Formula; Symmetry; Method; Modulus of elasticity in shear [GPa]; Young modulus [GPa]
palladium rhodium oxide PdRhO4; P2/m; r2SCAN; 98; 256
Y2GeO4; C2/m; PBEsol; 55; 144
ottemannite Sn2S3; -; r2SCAN+rVV10; 19; 48
Y2Sc2SnSiO; P4/nmm; r2SCAN; 36; 92
cubic BaNbO3; -; r2SCAN; 100; 253
calcium magnesium telluride CaMgTe2; R-3m; r2SCAN; 27; 68
WOS; R3m; r2SCAN+D4; 52; 128
potassium protactinium fluoride K2PaF7; C2/c; r2SCAN+rVV10; 16; 44
thallium chromium selenide Tl3CrSe3; P2_1/m; r2SCAN+rVV10; 15; 38
neodymium platinum antimonide NdPtSb; F-43m; r2SCAN; 42; 112
Lu3BiS6; P21/m; r2SCAN+rVV10; 22; 55
manganese chromium oxide MnCr3O6; P2_1; r2SCAN; 98; 257
strontium lead copper oxide Sr7PbCu16O24; Pmmm; r2SCAN+U; 51; 132
tantalum niobium carbide TaNb4C5; Immm; r2SCAN; 218; 532
cerium nickel silicide CeNi4Si; Cmmm; r2SCAN; 67; 177
LiYb6Cu22; Fm-3m; r2SCAN; 34; 89
Hf5TaPd8; P4/mmm; r2SCAN; 51; 139
W-Ni-In compound WNi6In; P-3m1; r2SCAN; 81; 216
Ta2Ir2GaSb; I-42d; r2SCAN+rVV10; 84; 222
CsPt4Si4; I4/m; r2SCAN; 34; 93
lithium tantalum nitride Li7Ta11N16; P2/m; r2SCAN; 176; 419
CdZnSeS; I2_12_12_1; r2SCAN+rVV10; 22; 60
WPt4; I4/m; r2SCAN; 114; 303
rhodium iridium phosphide RhIrP; P4_2/mmc; r2SCAN; 100; 267